DFT results

Within r2SCAN, GeSi₄C₄Sn (P3m1, #156) (+1% biaxial strain in the (10-10) plane) is found to have an average volume per atom of 13.4 Å³ per atom.

ordered Ge₀.₃Si₀.₇ (R3m, #160) (+0.8% biaxial strain in the (010) plane) was studied in PBEsol, where its average volume per atom equals 21.2 Å³ per atom.